DFT results

Compound, Symmetry, experiment, Theory, ρ_calc [g/cm³], Energy above the lowest-energy combination of other phases [meV/atom], Cohesive energy per atom [eV atom⁻¹]
caesium cadmium bromide (CsCdBr3), No. 140, "CsCdBr3 (hexagonal, P63/mmc): density = 4.77 g/cm³", r2SCAN meta-GGA, 4.73, 21, 2.63